Calculated properties

With BLYP+D3, we obtain for an arsenic-on-tellurium substitution in RbAuTe (P63/mmc) (1 in 8) a computed energy gap between occupied and unoccupied states of 0.000 eV.
With PBEsol, we obtain for Ta4TiNb4 (Fmmm) a near-Fermi-level density of states (DOS, window half-width ≈ 0.4 eV) of 1.437 states/eV per atom, a Γ-point frequency of the computational cell's topmost phonon branch of 197.6 cm⁻¹ and a ΔE_mix vs. Fmmm Ta5Nb4 and Fmmm Ti5Nb4 of 10.35 meV per atom.
With PBEsol, we obtain for a neutral oxygen vacancy (site 3 of 4) in LiFeSiO4 (Pc) (28-atom cell, from the pure elements) a formation enthalpy of 5.25 eV.
With SevenNet-0 (machine-learned potential), we obtain for S substituting for Se (next to 3 Li, 2 Mn and 1 Sc) in Li2ScMnSe4 (P2/m) (1 in 16) an energy of substitution of -0.21 eV.
With r2SCAN, we obtain for a neutral antimony-on-arsenic antisite defect in Y6As2SbBi3 (P-1) (36-atom cell, from the pure elements) a formation enthalpy of 0.78 eV.
Calculations on a hafnium-on-scandium substitution (site 1 of 3) in Y2Sc3InN6 (Pm) (1 in 6) with r²SCAN+SOC yield a computed maximum bandgap in the neighbourhood of the Fermi energy of 0.743 eV and a computed energy gap between occupied and unoccupied states of 0.000 eV.
Calculations on the GaAsO4 (110) surface (C2221) (10.0 Å film) with HSE12s yield an EA of 4.34 eV.
Calculations on Rb2WF4Cl2 (C2/m) with r2SCAN yield a mean atomic volume of 21.4 Å³ per atom.
Calculations on a slab model of the (001) surface of LaIrGe2 (about 9 Å thick, with Pt for the outermost Ir) with PBEsol yield a near-Fermi-level density of states (DOS, window half-width ≈ 0.2 eV) of 0.470 states/eV per atom.
Calculations on Zr3S (I-4) with PET-OMat-S (machine-learned potential) yield a bulk modulus B of 114 GPa.
Calculations on the Pb4SnSe5 (100) surface (Immm) (8.6 Å film) with HSE06 yield a computed smallest valence-to-conduction band gap at the same k-point of 1.618 eV.
With r2SCAN, we obtain for a copper-on-gallium substitution in Co3GaAl2 (P4/mmm) (1 in 4) an energy of substitution of 0.86 eV.
Calculations on a neutral iron vacancy in FeAl2 (Fd-3m) (24-atom cell) with LAK yield a near-Fermi-level density of states (DOS, window half-width ≈ 0.4 eV) of 0.430 states/eV per atom, a spin polarization around the Fermi energy of -40.24 %, a net magnetic moment of the simulation cell (spin only) of 9.509 Bohr magnetons and a largest local magnetic moment (spin contribution) of 2.339 Bohr magnetons.
With LDA, we obtain for an arsenic-on-indium substitution in L12 Pt3In (Pm-3m) (25% As) a near-Fermi-level density of states (DOS, window half-width ≈ 0.4 eV) of 0.548 states/eV per atom.
With r²SCAN+D4, we obtain for In2AlF6 (C2/m) a mean atomic volume of 13.7 Å³ per atom.
With HSE06, we obtain for a nitrogen-on-oxygen substitution (next to 3 Zr) in PbZrO3 (P21/c) (1 in 24) a computed energy gap between occupied and unoccupied states of 2.202 eV, a net magnetic moment of the simulation cell (spin only) of 1 Bohr magnetons and a largest local magnetic moment (spin contribution) of 0.703 Bohr magnetons.